Calculated properties

scandium indium nitride Sc$_4$In$_3$N$_7$ [R3m] by DFT-PBEsol → electron effective mass 0.50 m₀
Li4HF3 [Pm-3m] by DFT-r2SCAN → electron effective mass 1.23 m₀
Pb$_2$ZnBr$_5$Cl [Cm] by SCAN+rVV10 → electron effective mass 0.55 m₀
Rb2Cs2ThO4 [C2/m] by AM05 → electron effective mass 0.51 m₀
beryllium cadmium tin phosphide BeCdSn$_2$P$_4$ [I$\bar{4}$] by DFT-r2SCAN (remark: doubtful) → electron effective mass 0.25 m₀
magnesium zinc selenide MgZn$_3$Se$_4$ [Pm] by DFT-PBEsol → electron effective mass 0.11 m₀
ZrRuFeSi [F-43m] by DFT-HSE06 (remark: doubtful) → electron effective mass 1.16 m₀
SnK$_4$GeSe$_2$Te$_2$ [Pm] by DFT-r2SCAN → electron effective mass 0.37 m₀
MgCdHgSe3 [Cm] by DFT (LDA) → electron effective mass 0.05 m₀
TaAg$_3$Se$_2$Te$_2$ [Cmm2] by DFT-PBEsol (remark: doubtful) → electron effective mass 0.99 m₀
HgAg2SiTe4 [I-42m] by EV93 (remark: doubtful: the gap is so narrow that the bands may be inverted) → electron effective mass 0.05 m₀
lanthanum yttrium molybdenum oxide La$_2$YMoO$_6$ [P1] by DFT-HSE06 (remark: not the ground state; doubtful) → electron effective mass 2.28 m₀
triclinic Rb2Sb2STeSe2 [P1] by DFT-r2SCAN → electron effective mass 0.50 m₀
tin platinum oxide SnPt$_3$O$_8$ [C2/m] by DFT-PBEsol → electron effective mass 1.48 m₀
AlInSiS [Cc] by DFT-PBEsol (remark: doubtful) → electron effective mass 0.27 m₀
yttrium scandium indium nitride YSc$_2$InN$_4$ [Cmmm] by revTPSS → electron effective mass 0.29 m₀
Cs<sub>2</sub>TaSBr<sub>5</sub> [I4mm, No. 107] by DFT-r2SCAN (remark: doubtful) → electron effective mass 1.47 m₀
La2ScAlO6 [P-6m2] by r2SCAN+D3(BJ)-ATM → electron effective mass 0.59 m₀
Zn$_8$Se$_5$Te$_3$ [P3m1] by DFT-PBEsol → electron effective mass 0.09 m₀
MgBa$_2$Se$_2$I$_2$ [I4/mmm] by TASK → electron effective mass 0.53 m₀
sodium barium arsenide NaBaAs [P$\bar{6}$m2] by DFT-r2SCAN → electron effective mass 0.11 m₀
scandium aluminum nitride ScAl$_2$N$_3$ [I$\bar{4}$m2] by DFT-r2SCAN → electron effective mass 0.49 m₀
sodium strontium bromide Na$_2$SrBr$_4$ [C2/m] by MN15-L → electron effective mass 0.40 m₀
yttrium selenide Y$_2$Se$_3$ [C2/m] by DFT-PBEsol (remark: doubtful) → electron effective mass 0.35 m₀